* LiBS2 (R3m), at 8 GPa: PBE lattice constant a 3.262 Å, lattice constant c 18.02 Å, density 2.456 g/cm³, mean distance to the nearest neighbour 1.935 Å, shortest distance from B to its first shell of neighbours 1.751 Å, longest distance from B to its first shell of neighbours 1.751 Å